Crystal & Symmetry & Method & Result \\
\hline
Ca2AlVO5 & Cm & r2SCAN+U & max. atomic-sphere spin moment ms 1.45 Bohr magnetons; ΔE (lowest non-altermagnetic order minus lowest altermagnetic order) -13 meV per magnetic atom \\
monoclinic manganese titanium oxide (Mn2TiO6) & C2/m & r2SCAN+U+rVV10 & max. atomic-sphere spin moment ms 2.69 Bohr magnetons \\